DFT results

Rb2HgF6 (space group Fm-3m, #225) was studied in r2SCAN meta-GGA, where its CBM effective mass equals 3.60 m_0.

Within r2SCAN+U, MnPo2O6 (space group P2_1/c, #14) is found to have a CBM effective mass of 1.20 m_0.

Within r2SCAN meta-GGA, TlMnPaO6 (space group P312, #149) is found to have a CBM effective mass of 5.80 m_0.

Within r2SCAN+rVV10, PCl3 (space group Pnma, #62) is found to have a CBM effective mass of 2.60 m_0.

Within r2SCAN meta-GGA, LiCaAl3N4 (space group I41/a) is found to have a CBM effective mass of 0.73 m_0.

CsNCl (space group P2_1/c, #14) was studied in r2SCAN+rVV10, where its CBM effective mass equals 14.00 m_0.

Within r2SCAN+U+rVV10, CsNiI3 (space group P6_3/mmc, #194) is found to have a CBM effective mass of 4.40 m_0.

Within r2SCAN+rVV10, Cs2NpO2S2 (space group C2/m, #12) is found to have a CBM effective mass of 4.40 m_0.

Na(CH4ON2)Cl·H2O (space group C2, #5) was studied in r2SCAN+rVV10, where its CBM effective mass equals 0.58 m_0.

Rb2PuBr6 (space group Fm-3m) was studied in r2SCAN+rVV10, where its CBM effective mass equals 5.50 m_0.

Within r2SCAN+rVV10, SnGeS2 (space group P2_1/m, #11) is found to have a CBM effective mass of 0.43 m_0.

C15H8F5NO3 (space group P2_1, #4) was studied in r2SCAN+rVV10, where its CBM effective mass equals 9.80 m_0.

Within r2SCAN meta-GGA, BeAl2B28 (space group P1, #1) is found to have a CBM effective mass of 0.81 m_0.

Li3BiMnO6 (space group C2, #5) was studied in r2SCAN+U, where its CBM effective mass equals 1.40 m_0.

Ba6N3H2I (space group P-3m1, #164) was studied in r2SCAN+rVV10, where its CBM effective mass equals 0.87 m_0.

Within r2SCAN+rVV10, C12H12CaN2O8 (space group P21/c) is found to have a CBM effective mass of 3.90 m_0.

C12H16N6O20Zn (space group P-1) was studied in r2SCAN+rVV10, where its CBM effective mass equals 7.30 m_0.

Within r2SCAN+rVV10, ZnN4H8Te (space group P2_1, #4) is found to have a CBM effective mass of 0.73 m_0.

Within r2SCAN+rVV10, HgFe2S2 (space group I4/mmm) is found to have a CBM effective mass of 2.00 m_0.

Within r2SCAN meta-GGA, K2HgSn (space group Cmcm) is found to have a CBM effective mass of 0.64 m_0.

SrAu2GeSe2S2 (space group C2, #5) was studied in r2SCAN+rVV10, where its CBM effective mass equals 0.31 m_0.

Within r2SCAN+U, FeGaSbO6 (space group C2/c, #15) is found to have a CBM effective mass of 1.40 m_0.

AgAuP3 (space group C2/m, #12) was studied in r2SCAN meta-GGA, where its CBM effective mass equals 0.22 m_0.

Within r2SCAN+rVV10, Ba3OS2 (space group P-3m1, #164) is found to have a CBM effective mass of 0.47 m_0.